Simulation summary

| Crystal | Symmetry | Theory | Vzz at the Cu nucleus [×10²¹ V/m²] | EFG asymmetry parameter η at the Cu site | Absolute value of eQV_zz/h at the copper nucleus [MHz] | Maximum copper nuclear quadrupole resonance (NQR) frequency [MHz] | Vzz at the Sc nucleus [×10²¹ V/m²] | EFG asymmetry parameter η at the Sc site |
|---|---|---|---|---|---|---|---|---|
| orthorhombic CuScSnSe3 | Pnma | r2SCAN meta-GGA | -0.96 | 0.47 | 5.11 | 2.65 | 0.59 | 0.90 |